Computed values

| Formula | Case | Method | Remark | Result |
|---|---|---|---|---|
| amorphous Ga-Zn oxide (Ga:Zn = 1:2) | O atom (neighbours Ga at 1.93 Å (which has 4 O), Ga at 1.97 Å (4 O), Zn at 2.05 Å (4 O), Ga at 2.08 Å (4 O); 2.69 Å from the defect) at an O vacancy (charge +2; the missing O was bonded to 2 Ga and 2 Zn; nearest metals Ga at 2.1 Å, Zn at 2.4 Å, Zn at 2.8 Å, Ga at 3.0 Å and Zn at 3.4 Å) | r²SCAN ΔSCF | not checked against measurements; a learned potential made the glass; includes a lasting rearrangement of the glass; without the cell's charged background, about 0.2 eV higher per unit of positive charge | O 1s core-level shift (CLS) from the mean O binding energy in the pristine film 1.25 eV |
| pair of neutral Be and V atoms in vacuum | lowest state found, positive when the dipole vector (− to +) points toward V | scalar-relativistic r²SCAN | - | electric dipole moment at an internuclear distance of 1.3 Å 2.84 D; electric dipole moment at an internuclear distance of 1.4 Å 3.17 D; electric dipole moment at an internuclear distance of 1.5 Å 3.72 D; electric dipole moment at an internuclear distance of 1.6 Å 3.68 D; electric dipole moment at an internuclear distance of 1.8 Å 3.38 D; electric dipole moment at an internuclear distance of 2 Å 1.79 D |